Calculated properties

| Formula | Case | Method | Remark | Result |
|---|---|---|---|---|
| substitutional nitrogen (N_O) near the interface in an amorphous Al₂O₃-on-InGaZn₄O₇ stack, both layers amorphous | 2.2 Å into the amorphous InGaZn4O7 from interface 1, at a site bonded to 4 Zn, Fermi level at the VBM of amorphous InGaZn4O7, against N2 molecules and O2 molecules | hybrid DFT (HSE06) | one site in one model; includes a wider rearrangement of the stack; not converged with the cell's size; not checked against measurements | E^f (q = +3) 0.76 eV; E^f (q = +2) 1.97 eV |
| C on Si's site near the interface of nitrided SiO2 on the polar faces of 4H-SiC | 5.6 Å into the amorphous SiO2 from interface 2, the C face, (000-1), of 4H-SiC against nitrided SiO2, at a site bonded to 4 O, Fermi level at the VBM of 4H-SiC, against graphite and Si | hybrid DFT (HSE06) | one site in one model; not checked against measurements | E^f (q = 0) 6.97 eV |
| SiF2CH3 adsorbed on Si/Ti-terminated Ti5Si3(0001) | - | RPBE//rev-vdW-DF2 | the same calculation in rev-vdW-DF2 missed its lab check; the program warned about an electronic state | E_form using CH₄, SiH₄, HF and H₂ gases as references -2.95 eV |
| NH2NH adsorbed on Mo(321) precovered with 12.6 NH per nm² | 1.11 nm² cell | r²SCAN+rVV10//rev-vdW-DF2 | the same calculation in rev-vdW-DF2 missed its lab check on clean surfaces | energy of formation from NH₃(g) and H₂(g) 0.24 eV; change in adsorption energy relative to the clean surface (positive = weaker binding) 0.60 eV |
| CH₃CHI on CO/Ir(111) at a precoverage of 7.8 CO/nm² | cell cross-section 1.03 nm^2 | optB88-vdW//rev-vdW-DF2 | the same calculation in rev-vdW-DF2 missed its lab check on clean surfaces; the layer rearranges into a higher form than its reference, and a lower one may exist; an adsorbed state may be short-lived | formation energy relative to CH₄(g), HI(g) and H₂(g) 1.29 eV |
| Ti(CH3NCH2)(N(CH3)2)3 adsorbed on Si/Ti-terminated C54-TiSi2(131) (axes a < b < c) | - | rev-vdW-DF2 | this method missed its lab check | formation energy relative to Ti(s), CH₄(g), NH₃(g) and H₂(g) 2.87 eV |
| AlH(CH3) adsorbed on Al-terminated Al3Ti(110) precovered with 10.0 Cl per nm² | 1.4 nm² cell | r²SCAN+rVV10//rev-vdW-DF2 | the same calculation in rev-vdW-DF2 missed its lab check on clean surfaces; the surface itself rearranges; the layer rearranges into a lower form than its reference; an adsorbed state may be short-lived; may include a further rebuilding of the surface | ΔEf vs. Al(s) and CH₄(g) 0.30 eV |
| adsorbed CH₃C(CH₃)OH on Pt(111) | - | optB88-vdW//rev-vdW-DF2 | the same calculation in rev-vdW-DF2 missed its lab check | formation energy relative to CH₄(g), H₂O(g) and H₂(g) 1.52 eV |
| CH₃O(ads) on Rh(111) with an initial acetylacetonate coverage of 1.9 per nm² | 1.57 nm² cell, acac: acetylacetonate | rev-vdW-DF2 | this method missed its lab check on clean surfaces | formation energy relative to CH₄(g), H₂O(g) and H₂(g) 0.82 eV |
| O vacancy near the a-Al₂O₃/monolayer-WSe₂ interface | in a-Al₂O₃, 4.9 Å from interface 2, site bonded to 3 Al, EF at the monolayer WSe₂ VBM, referenced to molecular O₂ | HSE06+D3(BJ) | one site in one model; not checked against measurements | E^f (q = +1) 5.28 eV; E^f (q = 0) 5.87 eV |
| an O vacancy near the interface of Al2O3 on Si(001) | 2.3 Å into the amorphous Al2O3 from interface 2, the lower (001) face of Si against Al2O3, at a site bonded to 3 Al, Fermi level at the VBM of Si, against O2 molecules | DFT (r2SCAN) | one site in one model; not converged with the cell's size; a lower structure may be missing; not checked against measurements | E^f (q = +2) 4.66 eV |
| interstitial Cl in amorphous In-Ga-Zn-O with an In:Ga:Zn atomic ratio of 2:3:1 | site where it sits as a chloride ion in charge state -1, Cl bonded to two In atoms at 2.55 and 2.76 Å, EF at the CBM, relative to ½Cl₂ | HSE06 (relaxed in HSE06) | a learned potential made the glass; not checked against measurements; one site in one model; includes a lasting rearrangement of the glass | defect formation energy E^f[X^q] for q = -1 -0.59 eV |
| H adatom on Al/Rh-terminated RhAl(110) with 3.0 CH₂CHCH₂ per nm² preadsorbed | cell cross-section 1.01 nm^2 | rev-vdW-DF2 | this method missed its lab check on clean surfaces | formation energy referenced to gas-phase H₂ -0.51 eV; change in adsorption energy relative to the clean surface (positive = weaker binding) -0.02 eV |
| SiCl adsorbed on Ru/Si-terminated CsCl-type RuSi(110) precovered with 14.4 Si per nm² | cell cross-section 0.97 nm^2 | RPBE//rev-vdW-DF2 | the same calculation in rev-vdW-DF2 missed its lab check on clean surfaces; the surface itself rearranges; an adsorbed state may be short-lived | formation energy relative to SiH₄(g), HCl(g) and H₂(g) -0.60 eV; change in adsorption energy relative to the clean surface (positive = weaker binding) 0.45 eV |
| AlH(CH3) adsorbed on Al-terminated Ni2Al3(10-11) | - | rev-vdW-DF2 | this method missed its lab check | ΔEf vs. Al(s) and CH₄(g) -0.33 eV |
| an As vacancy near the interface of pseudomorphic Al0.25Ga0.75As on GaAs(001) | 7.8 Å into the Al0.25Ga0.75As from interface 2, at a site bonded to 1 Al + 3 Ga, Fermi level at the VBM of GaAs, against grey As | hybrid DFT (HSE06) | one site in one model; not converged with the cell's size; not checked against measurements | E^f (q = -2) 5.61 eV; E^f (q = -3) 6.69 eV |
| adsorbed CHNC on Co/Si-terminated CoSi₂(110) | - | rev-vdW-DF2 | this method missed its lab check | formation energy relative to CH₄(g), NH₃(g) and H₂(g) 3.54 eV |
| V_Ga near the HfO₂/GaAs(110) interface | 3.3 Å into the GaAs from interface 2, the lower (110) face of GaAs against HfO2, at a site bonded to 4 As, Fermi level at the VBM of GaAs, against α-Ga | DFT (r2SCAN) | one site in one model; not checked against measurements | E^f (q = 0) 3.56 eV; E^f (q = -2) 3.57 eV; E^f (q = -3) 4.05 eV |
| interstitial oxygen in amorphous gallium zinc oxide (Ga:Zn = 2:1) | at a site where it rests at charge 0 as a peroxide ion, with O bonded to Ga at 1.89 Å, Ga at 2.00 Å, Zn at 2.45 Å, and O bonded to Zn at 1.97 Å, Ga at 2.07 Å, Fermi level at the conduction band minimum, against ½O2 | hybrid DFT (HSE06) | a learned potential made the glass; not checked against measurements, and a related check on crystals missed; a single hole may be bound too weakly; one site in one model | defect formation energy E^f[X^q] for q = -1 0.07 eV |
| F_O defect in a-In-Zn-O (In/Zn = 1/2) | O site originally coordinated by two Zn (1.96, 2.03 Å) and two In (2.06, 2.46 Å), Fermi level at the CBM, relative to ½F₂ and ½O₂ | DD-PBE0 | a learned potential made the glass; not checked against measurements; one site in one model | defect formation energy E^f[X^q] for q = +1 -1.55 eV |
| atomic H adsorbed on Si-terminated NbSi2(10-12) precovered with 3.9 Cl per nm² | 1.53 nm² cell | r²SCAN+rVV10//rev-vdW-DF2 | the same calculation in rev-vdW-DF2 missed its lab check on clean surfaces | formation energy referenced to gas-phase H₂ -0.26 eV; change in adsorption energy relative to the clean surface (positive = weaker binding) 0.29 eV |
| interstitial fluorine in amorphous indium gallium oxide (In:Ga = 1:1) | site where it relaxes to a fluoride ion in the -1 charge state, F coordinated to two Ga (2.00, 2.13 Å) and one In (2.31 Å), Fermi level at the CBM, referenced to ½F₂ | DD-PBE0 | a learned potential made the glass; not checked against measurements; one site in one model; includes a lasting rearrangement of the glass | defect formation energy E^f[X^q] for q = -1 -3.54 eV |
| CH₃CH adsorbed on η2-CuAl(001) terminated by Al and Cu (axes b < c < a) | - | r²SCAN+rVV10//rev-vdW-DF2 | the same calculation in rev-vdW-DF2 missed its lab check | energy of formation from CH₄(g) and H₂(g) 1.69 eV |
| atomic H adsorbed on Si-terminated Mo3Si(110) precovered with 17.7 Si per nm² | 1.35 nm² cell | optB88-vdW//rev-vdW-DF2 | the same calculation in rev-vdW-DF2 missed its lab check on clean surfaces; the surface itself rearranges; the layer rearranges into a lower form than its reference; the search may have missed a lower arrangement of the layer | formation energy referenced to gas-phase H₂ -0.39 eV; change in adsorption energy relative to the clean surface (positive = weaker binding) -0.37 eV |
| a Ge vacancy near the interface of SiO2 on Si0.75Ge0.25(110) strained to Si | 4.8 Å into the Si0.75Ge0.25 from interface 1, at a site bonded to 1 Ge + 3 Si, Fermi level at the VBM of Si0.75Ge0.25, against Ge | DFT (r2SCAN) | one site in one model; the defect moves or rebonds away from this site; its rebonding leaves an atom further out short of a bond; not converged with the cell's size; not checked against measurements | E^f (q = -3) 4.82 eV; E^f (q = -4) 5.77 eV |
| substitutional nitrogen (N_O) near the interface in an amorphous Al₂O₃-on-InGaZnO₄ stack, both layers amorphous | 2.7 Å into the amorphous InGaZnO4 from interface 2, at a site bonded to 1 Ga + 2 In + 1 Zn, Fermi level at the VBM of amorphous InGaZnO4, against N2 molecules and O2 molecules | hybrid DFT (HSE06) | one site in one model; a nearby site is lower; a lower state of another sort isn't counted; includes a wider rearrangement of the stack; an unsure charge correction; not checked against measurements | E^f (q = +3) -1.65 eV |
| OH on Si-terminated IrSi(011) (cell axes b < a < c) pre-covered with 15.3 Si/nm² | cell cross-section 1.57 nm^2 | rev-vdW-DF2 | this method missed its lab check on clean surfaces; the layer is metastable | energy of formation from H₂O(g) and H₂(g) -1.41 eV; change in adsorption energy relative to the clean surface (positive = weaker binding) -0.16 eV |
| interstitial N atom in the vicinity of the a-SiO₂/a-InGaZnO₄ interface | 1.8 Å into the amorphous InGaZnO4 from interface 2, bonded to 1 Ga + 2 O at charge +3, bonded to 1 In + 1 O + 1 Si + 1 Zn at charge -1, Fermi level at the VBM of amorphous InGaZnO4, against N2 molecules | DFT (r2SCAN) | one site in one model; not checked against measurements | E^f (q = +1) 2.04 eV; E^f (q = 0) 3.11 eV |
| As_Al near the Al₂O₃/In₀.₅Ga₀.₅As(001) heterointerface on the cation-terminated face | 5.8 Å into the amorphous Al2O3 from interface 1, the upper cation-terminated (001) face of In0.5Ga0.5As against Al2O3, at a site bonded to 5 O, Fermi level at the VBM of In0.5Ga0.5As, against grey As and fcc Al | HISS | one site in one model; a hybrid's energy for a metal is a doubtful reference; not checked against measurements | E^f (q = +2) 5.75 eV; E^f (q = +1) 6.94 eV |
| F_O defect in a-In-Zn-O (In/Zn = 1/3) | O site with nearest neighbors before doping at 1.93, 2.02, 2.03 Å (Zn) and 2.11 Å (In), EC − EF = 0, energies referred to ½F₂ and ½O₂ | DFT (r2SCAN) | a learned potential made the glass; not checked against measurements; one site in one model | defect formation energy E^f[X^q] for q = +1 -1.07 eV |
| interstitial Cl in amorphous InGaZnO4 of low density (4.75 g/cm³) | at a site where it rests at charge -1 as a chloride ion, with Cl bonded to Zn at 2.25 Å, Fermi level at the conduction band minimum, against ½Cl2 | DD-PBE0 | a learned potential made the glass; not checked against measurements; one site in one model | defect formation energy E^f[X^q] for q = -1 -2.50 eV |
| AlCp adsorbed on Al/Cu-terminated θ-CuAl2(101) | - | RPBE//rev-vdW-DF2 | the same calculation in rev-vdW-DF2 missed its lab check | formation energy (against AlCp(g)) -1.12 eV; formation energy, ΔE_form, using solid Al, CH₄ gas and H₂ gas as references 6.10 eV |